We ran r2SCAN ΔSCF on r2SCAN+rVV10 geometries on a surface Cu atom (bonded to H and 9 Cu, and to Si of the adsorbate; 0.1 Å above the adsorbate-free surface's top heavy atom) beside the adsorbed product of the step SiH3(NiPr2) → SiH3* + NiPr2* on adsorbate-free Cu(111) (coverage 1.14 per nm²) (remark: its lab check passed, but had no case like this; the product may have lower forms) and found that its binding energy of the Cu 2p3/2 photoemission line (zero at the Fermi level, calibrated using one measured line) is 932.97 eV, its Cu 2p3/2 chemical shift referenced to the substrate's own Cu 2p3/2 line is 0.16 eV, its Cu 2p3/2 BE shift from the substrate line (initial-state part only) is 0.21 eV and its relaxation contribution to the Cu 2p3/2 chemical shift with respect to the substrate peak is -0.05 eV.